Simulation summary

compound, space group, system, method, result, lab value
CuMg2InTe4, #121, -, DFT-r2SCAN, formation enthalpy -0.69 eV atom⁻¹, -
layered lithium chromium oxide, -, -, r2SCAN+U+rVV10, net spin moment 0.00 μB/atom, -
CsBiMoSe5, #1, -, DFT-r2SCAN, atomic volume 32.2 A^3/atom, -
TaNbSi2N6, #4, -, DFT-r2SCAN, mass density 5.90 g/cm^3; formation energy with respect to competing phases 82 meV atom⁻¹; cohesive energy per atom 6.39 eV atom⁻¹, -
Mg10Mn2V3O15, #8, -, r2SCAN+U, formation enthalpy -2.71 eV atom⁻¹, -
SrMo8O24, Pm-3, -, DFT-r2SCAN, formation enthalpy -2.14 eV atom⁻¹, -
Au5BO4, #14, -, DFT-r2SCAN, net spin moment 0.00 μB/atom, -
InGaAs2, #122, -, DFT-HSE06, calculated smallest valence-to-conduction band separation at the same k-point 0.86 eV, "Ga0.5In0.5As (alloy, F-43m): band gap = 0.81 eV"
Ni6Ir, #12, -, DFT-r2SCAN, maximum local magnetic moment 0.86 μ_B; saturation magnetization 0.80 T; magnitude of the spin polarization at the Fermi level 71 %; energy of the lowest non-ferromagnetic order relative to the ferromagnetic state 60 meV per magnetic atom, -
Hf3O5(O2), #14, -, r2SCAN+rVV10, net spin moment 0.00 μB/atom, -
LaCo2Cu3, #191, -, DFT-r2SCAN, atomic volume 14.9 A^3/atom, -
YMnFeO4, P2/m, -, DFT-r2SCAN, mass density 4.94 g/cm^3; formation energy with respect to competing phases 31 meV atom⁻¹; cohesive energy per atom 5.89 eV atom⁻¹, -
AlB2O4(OH), #14, -, DFT-HSE06, calculated smallest valence-to-conduction band separation at the same k-point 8.28 eV, -
Ca5LaCo6N6, P21/m, -, r2SCAN+DMFT at 600 K with a fixed double counting, magnetic-ion share of the DMFT DOS at the gap edge where that share is smaller (0 if gapless or if a wide band sets the gap) 0.00 %, -
Ni2Pd3Cu2Au, #115, "u: 4.0, double counting: fixed, bands: r2scan, kelvin: 600", r2SCAN+DMFT at 600 K with U = 4 eV and a fixed double counting, magnetic-ion share of the DMFT DOS at the gap edge where that share is smaller (0 if gapless or if a wide band sets the gap) 0.00 %, -
ZrCrSi, #189, no spin, DFT-r2SCAN, atomic volume 15.4 A^3/atom, -
LaCoGe2, #63, -, DFT-r2SCAN, mass density 7.34 g/cm^3; formation energy with respect to competing phases -22 meV atom⁻¹; cohesive energy per atom 4.76 eV atom⁻¹; DOS at E_F 0.34 per eV per atom, -
Ti6MnGe, #187, -, DFT-r2SCAN, formation enthalpy -0.21 eV atom⁻¹, -
Co3Cu5, #166, -, DFT-r2SCAN, maximum local magnetic moment 1.95 μ_B; saturation magnetization 0.24 T; magnitude of the spin polarization at the Fermi level 11 %; energy of the lowest non-ferromagnetic order relative to the ferromagnetic state -15 meV per magnetic atom, -
ScGaHfO5, #36, -, DFT-r2SCAN, calculated bandgap 4.55 eV, -
Hf2TiO6, C2/c, -, DFT-r2SCAN, formation enthalpy -3.59 eV atom⁻¹, -
LaBiSbO6, P21/c, -, r2SCAN+rVV10, calculated smallest valence-to-conduction band separation at the same k-point 1.58 eV, -
CrTe (chromium monotelluride), #194, (10-13) facet, DFT-r2SCAN, surface energy per unit area 0.49 J m-2, -
TaCo3Ru4, #229, -, DFT-r2SCAN, shear modulus 101 GPa; E 264 GPa, -
V2NiCuSi2, #26, -, DFT-r2SCAN, incompressibility 152 GPa, -
Hg2Zn3O5, Pc, -, r2SCAN+rVV10, formation enthalpy -1.16 eV atom⁻¹, -
MgAlON, Pca21, -, DFT-r2SCAN, formation enthalpy -2.22 eV atom⁻¹, -
Ru2WO6, P42/mnm, -, r2SCAN+U, shear modulus 97 GPa; E 260 GPa, -
Ti4VTe4, I4/m, -, r2SCAN+rVV10, net spin moment 0.00 μB/atom, -
NaMoSi2O6, C2/c, -, DFT-r2SCAN, maximum local magnetic moment 1.47 μ_B; saturation magnetization 0.00 T; energy of the lowest non-ferromagnetic order relative to the ferromagnetic state -212 meV per magnetic atom, -
Sr3Y2P4, #62, -, DFT-r2SCAN, mass density 3.68 g/cm^3; formation energy with respect to competing phases 78 meV atom⁻¹; cohesive energy per atom 4.47 eV atom⁻¹, -
ZrVO3, R-3, -, r2SCAN+U, calculated bandgap 1.93 eV, -